DFT results

Calculations on an isolated Si adatom on Hf(0001) with PBEsol yield a d_min(adatom–Hf) at the lowest-energy adsorption site of 2.62 angstrom, an elevation above the unadsorbed surface's outermost atom at the energetically lowest site of 1.85 angstrom, a magnitude of the adatom's Hirshfeld magnetic moment (spin only) at the lowest-energy site of 0.00 μB and an energy cost of moving from the fcc to the hcp hollow of -0.162 eV.